Computed values

low-density amorphous InGaZnO4 (4.75 g/cm³), O atom (bonded to 1 Ga and 2 Zn; 3.56 Å from the defect) at an O vacancy (charge +2; the missing O was bonded to 1 In and 3 Zn; nearest metals In at 2.0 Å, Zn at 2.0 Å, Zn at 2.3 Å, Zn at 3.1 Å and Zn at 3.2 Å) | r²SCAN (remark: such values missed their lab check; a learned potential made the glass) | quadrupole coupling C_Q of ¹⁷O 4.63 MHz | field-gradient asymmetry η 0.37